Calculated properties

actinium neptunium oxide Ac6NpO12 [No. 148], (21-31) slab by r²SCAN → surface energy 0.8 J/m²
(100) Zn7MgAg16Si8Se32 surface [No. 82] by r²SCAN → surface energy 0.7 J/m²
calcium hafnium oxide Ca2Hf7O16 [No. 148], (0001) slab by r²SCAN → surface energy 1.3 J/m²
TaNbV2Ni2 [Amm2], (113) surface, no spin by r²SCAN → surface energy 2.8 J/m²
niobium aluminum nitride Nb3Al2N [No. 213], (520) slab by r²SCAN → surface energy 2.4 J/m²
Ca3Pt2Bi3 [Cmcm], (041) surface by r²SCAN → surface energy 0.6 J/m²
barium nickel oxide Ba6Ni5O15 [No. 155], (01-12) slab by r²SCAN → surface energy 1.0 J/m²
(12-32) intermetallic Hf2NiAl3 surface [No. 166], treated as non-magnetic by r²SCAN → surface energy 2.1 J/m²
indium vanadium oxide InVO4 [No. 63], (011) slab by r²SCAN+U → surface energy 0.7 J/m²
(110) intermetallic NiRhAl2 surface [No. 123], treated as non-magnetic by r²SCAN → surface energy 1.8 J/m²
(112) intermetallic Mg3RhSn surface [No. 63] by PBEsol → surface energy 1.0 J/m²
beta-DyAl3 [R-3m], (01-12) surface by PBEsol → surface energy 1.4 J/m²
barium niobium sulfide BaNbS3 [No. 194], (21-30) slab by PBEsol → surface energy 0.3 J/m²
LiAu2Si [Pnma], (101) surface by r²SCAN → surface energy 0.7 J/m²
yttrium indium germanide Y2InGe2 [No. 65], (130) slab by r²SCAN → surface energy 0.8 J/m²
Ga7AlNb8O32 [Cm], (20-1) surface by r²SCAN → surface energy 0.8 J/m²
GdAg3Br6 [C2], (131) surface by r²SCAN+rVV10 → surface energy 0.3 J/m²
Mn3(PO4)2 [P21/c], (010) surface by r²SCAN+rVV10 → surface energy 0.8 J/m²
(001) BaTeS3 surface [No. 62] by r²SCAN+rVV10 → surface energy 0.4 J/m²
sodium gadolinium chloride Na2GdCl5 [No. 62], (001) slab by r²SCAN → surface energy 0.2 J/m²
(010) SbO2 surface [No. 52] by r²SCAN → surface energy 0.5 J/m²
yttrium indium nitride Y3InN2 [No. 194], (10-10) slab by r²SCAN+rVV10 → surface energy 1.3 J/m²
CuZnAuSnSe4 [I-4], (001) surface by r²SCAN+rVV10 → surface energy 0.5 J/m²
(213) Zr6ON2 surface [No. 58] by r²SCAN → surface energy 2.0 J/m²